## Ca$_{3}$Ba$_{2}$B$_{2}$C$_{3}$N$_{4}$ (#69), (110) surface plane
DFT (r2SCAN) results
E$_{vac}$ − E$_{F}$: 1.61 eV

## Ti$_{3}$O$_{3}$N (#221), (110) surface plane
r2SCAN+rVV10 results
E$_{vac}$ − E$_{F}$: 2.28 eV

## SnNi$_{2}$Co$_{2}$Mn$_{2}$Ge (#47), (112) surface plane
DFT (r2SCAN) results
E$_{vac}$ − E$_{F}$: 4.58 eV

## Pd$_{6}$Mg$_{5}$Si (#65), (100) surface plane
DFT (r2SCAN) results
E$_{vac}$ − E$_{F}$: 4.25 eV

## Hf$_{2}$NbMo$_{2}$C$_{4}$H (#12), (103) surface plane
DFT-PBEsol results
E$_{vac}$ − E$_{F}$: 3.73 eV

## CrB (Cmcm), (010) surface
DFT (r2SCAN) results
E$_{vac}$ − E$_{F}$: 4.34 eV
experiment: CrB (Cmcm): work function 3.03 eV (298 K)

## Lu5Ir4Ge10 (P4/mbm), (100) surface
DFT (r2SCAN) results
E$_{vac}$ − E$_{F}$: 4.26 eV

## Ir$_{2}$BaB$_{2}$ (#139), (001) surface plane
r2SCAN+rVV10 results
E$_{vac}$ − E$_{F}$: 2.27 eV

## Hf$_{5}$Ge$_{4}$ (#62), (021) surface plane
DFT (r2SCAN) results
E$_{vac}$ − E$_{F}$: 4.06 eV

## Zn$_{4}$Cu$_{2}$LaCa$_{3}$Sr$_{2}$Si$_{6}$ (#12), (10$\bar{1}$) surface plane
DFT (r2SCAN) results
E$_{vac}$ − E$_{F}$: 3.61 eV

## In$_{3}$Te$_{2}$Se (#139), (001) surface plane
r2SCAN+rVV10 results
E$_{vac}$ − E$_{F}$: 4.40 eV

## Fe4GaB4 (Immm), (121) surface
DFT (r2SCAN) results
E$_{vac}$ − E$_{F}$: 4.82 eV

## Ir$_{2}$LaGe$_{2}$ (#129), (101) surface plane
DFT (r2SCAN) results
E$_{vac}$ − E$_{F}$: 3.31 eV

## Ca2Pt (Pnma), (001) surface
DFT (r2SCAN) results
E$_{vac}$ − E$_{F}$: 2.82 eV

## Ni$_{2}$La$_{2}$Se (#166), (01$\bar{1}$5) surface plane
DFT (r2SCAN) results
E$_{vac}$ − E$_{F}$: 2.90 eV

## Pb3Ru3O11 (Pn-3), (111) surface
DFT (r2SCAN) results
E$_{vac}$ − E$_{F}$: 5.87 eV

## Mo$_{2}$P (#11), (011) surface plane
DFT (r2SCAN) results
E$_{vac}$ − E$_{F}$: 4.05 eV

## GaZn$_{2}$Ta (#123), (111) surface plane
DFT (r2SCAN) results
E$_{vac}$ − E$_{F}$: 4.71 eV

## Hf2Zr2N5H (C2), (30-1) surface
DFT-PBEsol results
E$_{vac}$ − E$_{F}$: 2.59 eV

## Ni$_{2}$AcB$_{2}$ (#139), (112) surface plane, without spin polarization
DFT-PBEsol results
E$_{vac}$ − E$_{F}$: 3.38 eV

## Ni4Pt7 (P-1), (01-3) surface
DFT (r2SCAN) results
E$_{vac}$ − E$_{F}$: 5.31 eV

## GaV$_{5}$C$_{2}$ (#71), (001) surface plane
DFT (r2SCAN) results
E$_{vac}$ − E$_{F}$: 4.50 eV

## CuBaGe (#62), (100) surface plane
DFT (r2SCAN) results
E$_{vac}$ − E$_{F}$: 3.33 eV

## Zr$_{2}$Hf (#191), (11$\bar{2}$2) surface plane
DFT (r2SCAN) results
E$_{vac}$ − E$_{F}$: 3.71 eV